First-principles data

1. W2Mo in Fmmm: PBE average volume per atom 16.1 Å3/atom
2. TaWS₂Se₂ in P6̄m2, bismuth substituting for selenium (Bi_{Se}), 1/8 substitution: r2SCAN+D3(BJ) unit-cell edge length a 3.307 Å, c-axis length 12.82 Å, average distance from the dopant site to its 3 nearest neighbors 2.916 Å, per-atom volume change ΔV/V0 1.499 %
3. Hf₄AgCu in C2/m: PET-MAD-S 1.6 (machine-learned potential) lowest optical phonon frequency at Γ (imaginary shown as negative) 26.10 cm⁻¹
4. Sc₆CdIn in P6̄m2, neutral cadmium-on-scandium antisite (Cd_{Sc}) (site 2 of 2), 24-atom simulation cell: r²SCAN (remark: doubtful) DOS within ~0.4 eV of EF 1.156 states/eV per atom
5. OsS₂ in Pnnm, (100) face, 4.5 Å thick film: PET-MAD-S 1.6 (machine-learned potential) surface energy 2.16 J/m^2
6. Zr₃S₂Se₄ in P3̄m1, phosphorus substituting for sulfur (P_{S}), 1/8 substitution: PBE+D3(BJ) (remark: doubtful) total magnetic moment per cell 0.220 Bohr magnetons, largest local spin magnetic moment μ_spin 0.022 Bohr magnetons
7. Fe₂RhCo in Cmcm: LDA (VWN) net magnetic moment μ 2.13 μB per atom
8. InGa₄As₅ in R3m, magnesium substituting for gallium (Mg_{Ga}) (site 1 of 4), 1/16 substitution: PBEsol computed HOMO-LUMO energy gap ΔEHL 0.000 eV
9. SnGeSi₄O₁₂ in C222: r²SCAN electron effective mass 0.80 m₀
10. Al₅GaSb₆ in Cm, (010) face, 6.6 Å thick film: r²SCAN ionization potential (IP) 5.05 eV
11. NbTaSi₂ in Pmm2, lead substituting for tantalum (Pb_{Ta}), 1/8 substitution: PBEsol DOS within ~0.4 eV of EF 0.458 states/eV per atom
12. LuRh₃B₂ in P6/mmm: SevenNet-0 (machine-learned potential) average volume per atom 13.1 Å3/atom
13. ZrNbN₂ in P6̄m2, (112̄0) face, 4.6 Å thick film: AM05 DOS within ~0.2 eV of EF 0.742 states/eV per atom
14. PtAsBr in P3m1, sheet, 4 layers: PBE+D3(BJ) (remark: doubtful: the gap is so narrow that the bands may be crossed or inverted) computed E_gap 0.03 eV
15. In₃GaAs₂Sb₂ in P3m1: PET-MAD-S 1.6 (machine-learned potential) average volume per atom 30.1 Å3/atom
16. PdNi₄ in C2/m: LDA net magnetic moment μ 0.57 μB per atom
17. GaAl4As3Sb2 in R3m: MACE-MPA-0 (machine-learned potential) lowest optical phonon frequency at Γ (imaginary shown as negative) 39.21 cm⁻¹
18. Ge₇Si in R3m, neutral silicon vacancy (V_{Si}), 32-atom supercell, Si-rich conditions: MACE-MPA-0 (machine-learned potential) formation enthalpy 1.85 eV
19. CoFe in P6̄m2, (112̄0) face, 7.3 Å thick film: PET-OMat-S (machine-learned potential) surface energy 2.23 J/m^2
20. Sc₃Pb in I4/mmm, (100) face, 6.5 Å thick film: BLYP workfunction 2.51 eV
21. rock-salt ZnO, aluminum substituting for zinc (Al_{Zn}), 1/16 substitution: LDA (remark: doubtful: it includes the strain energy of another functional's geometry) ΔE_sub -2.44 eV
22. PtNiSi₂ in Pmc2₁, cobalt substituting for nickel (Co_{Ni}), 1/8 substitution: r²SCAN DOS within ~0.4 eV of EF 0.245 states/eV per atom
23. Mg₄SnSiO₈ in F4̄3m, neutral magnesium vacancy (V_{Mg}), 28-atom simulation cell: PBE total magnetic moment per cell 2 Bohr magnetons, largest local spin magnetic moment μ_spin 0.303 Bohr magnetons
24. CeHf₃O₈ in Pm3̄m: PBEsol highest Gamma-point phonon wavenumber of the calculated cell 677.3 cm⁻¹
25. K2Au3 in Immm, (100) surface, 9.7 Å film: PET-OMAD-S (machine-learned potential) surface energy 0.43 J/m^2
26. antifluorite Be₂B, (111) face, 7.9 Å thick film: r2SCAN+D3(BJ) workfunction 4.14 eV
27. In₃PAs₂ in C2: LDA average volume per atom 26.3 Å3/atom
28. PdNiSi₂ in Pmn2₁, neutral nickel vacancy (V_{Ni}), relative to the pure elements, supercell of 32 atoms: PBE (remark: doubtful: it includes the strain energy of another functional's geometry) formation enthalpy 1.81 eV
29. Ta₂O₅ in Cmmm, (010) face, 19.5 Å thick film: BLYP electron affinity (EA) 4.47 eV; vs measured: Ta2O5 (phase not stated): electron affinity = 3.3 eV
30. KNO₃-IV, (010) face, 7.9 Å thick film: PBEsol+D3 computed E_gap 2.28 eV
31. Pt₂GeSi in Pm, neutral silicon-on-germanium antisite (Si_{Ge}) (site 2 of 4), relative to the pure elements, supercell of 32 atoms: PBEsol formation enthalpy -0.34 eV
32. TiTa2NbC4 in P2/m, B substituting for C (next to 1 Nb, 3 Ta and 2 Ti), 6.25% B: PBEsol DOS within ~0.4 eV of EF 0.318 states/eV per atom